Simulation summary

CdMn7In16O32 (space group P-43m) was studied in r2SCAN+U, where its modulus of rigidity equals 54 GPa and its Young modulus equals 144 GPa.

Within r2SCAN, CdZnP4 (space group Cc) is found to have a modulus of rigidity of 34 GPa and a Young modulus of 87 GPa.

Within r2SCAN+rVV10, NbVTe2Cl6O2F8 (space group Pm) is found to have a modulus of rigidity of 13 GPa and a Young modulus of 32 GPa.

InMoO3 (space group R3c) was studied in r2SCAN+U, where its modulus of rigidity equals 69 GPa and its Young modulus equals 185 GPa.

Ga11SiO18 (space group Cm) was studied in r2SCAN, where its modulus of rigidity equals 67 GPa and its Young modulus equals 178 GPa.

Within r2SCAN, Ra8Sn3Bi (space group Pm-3m) is found to have a modulus of rigidity of 9 GPa and a Young modulus of 24 GPa.

Within r2SCAN+rVV10, MgTe8 (space group C2) is found to have a modulus of rigidity of 15 GPa and a Young modulus of 38 GPa.

Cd2ZnAs2 (space group I4_1/acd) was studied in r2SCAN+rVV10, where its modulus of rigidity equals 22 GPa and its Young modulus equals 60 GPa.